| Crystal | Symmetry | System | Theory | Remark | Formation energy E_f [eV] |
|---|---|---|---|---|---|
| C2TiW | P-6m2 | neutral titanium-site vacancy (V_Ti), 32-atom cell, from the pure elements | r2SCAN | doubtful | 5.31 |
| Al2InSb3 | P3m1 | neutral antisite antimony on the indium sublattice (Sb_In), 24-atom cell, from the pure elements | PBEsol | doubtful: it includes the strain energy of another functional's geometry | 1.51 |
| fluorite-type cobalt disilicide | Fm-3m | neutral silicon interstitial (Si_i), 48-atom cell, Co-rich | PBEsol | doubtful: it includes the strain energy of another functional's geometry | 2.35 |
| Ni2RuSi6 | Immm | neutral antisite silicon on the nickel sublattice (Si_Ni), 36-atom cell, from the pure elements | r2SCAN | doubtful: it includes the strain energy of another functional's geometry | 2.69 |
| SbTe2 | P-3m1 | neutral antimony-site vacancy (V_Sb), 27-atom cell, Te-rich | PBEsol | doubtful | 1.23 |
| Ge5Si6Sn | P3m1 | neutral tin interstitial (Sn_i), 36-atom cell, from the pure elements | r2SCAN | doubtful: it includes the strain energy of another functional's geometry | 3.37 |
| Si2GeSn | P3m1 | neutral Si vacancy (next to 1 Ge and 3 Sn), 36-atom cell, from the pure elements | PBE | - | 1.08 |
| α-Ga4GeO8 | C2/m | neutral O interstitial, 26-atom cell, from the pure elements | PBEsol+D3(BJ) | doubtful: it includes the strain energy of another functional's geometry | 1.69 |
| TaZrCu | I4mm | neutral Zr vacancy, 27-atom cell, from the pure elements | r2SCAN | - | 2.10 |
| Ir5Ru3 | Amm2 | neutral antisite ruthenium on the iridium sublattice (Ru_Ir) (site 3 of 3), 32-atom cell, Ir-rich | r2SCAN | - | -0.15 |
| TaGe2 (tantalum digermanide) | P3212 | neutral antisite tantalum on the germanium sublattice (Ta_Ge), 27-atom cell, Ge-rich | PBEsol | - | 2.43 |
| MgO6Zn5 | R3 | neutral oxygen-site vacancy (V_O) (site 3 of 4), 24-atom cell, from the pure elements | PBE+D3 | doubtful: it includes the strain energy of another functional's geometry | 3.84 |
| Pt4Ru | I4/mmm | neutral platinum-site vacancy (V_Pt) (next to 8 Pt and 4 Ru), 25-atom cell, Pt-rich | SevenNet-0 (machine-learned potential) | - | 1.20 |
| monoclinic zirconium(IV) oxide | P21/c | neutral oxygen-site vacancy (V_O) (3-fold site), 24-atom cell, O-rich | PBEsol | doubtful: it includes the strain energy of another functional's geometry | 6.37 |
| hP12-tungsten diboride | - | neutral boron-site vacancy (V_B) (site 1 of 3), 48-atom cell, B-rich | PBEsol | doubtful: it includes the strain energy of another functional's geometry | 2.75 |
| CuInSe2 | P-4m2 | neutral Cu interstitial, 32-atom cell, from the pure elements | WC | doubtful: it includes the strain energy of another functional's geometry | 1.81 |